Simulation summary

With hybrid DFT (HSE06), we obtain for marcasite-type ruthenium ditelluride a calculated least direct gap of 1.72 eV. With DFT (PBEsol), we obtain for LiGe in P4/mmm, No. 123 a resistivity at 300 K of a square wire 8 nm wide of 10.7 μΩ cm. With r2SCAN+rVV10, we obtain for YOI (yttrium oxyiodide) in P4/nmm, No. 129 a hole mass in the heaviest direction of 2.90 mₑ, a holes' distance to the next band at their edge of 0.31 eV, an electrons' least distance to the next band, among the states near their edge of 0.00 eV, a holes' least distance to the next band, among the states near their edge of 0.00 eV, a distance from the electrons' edge to the other spin's of 0.00 eV and a distance from the holes' edge to the other spin's of 0.00 eV. With DFT (r2SCAN), we obtain for LiGe<sub>2</sub>As<sub>3</sub> in Cmc2<sub>1</sub>, No. 36 a net moment of 0.0 μB/atom.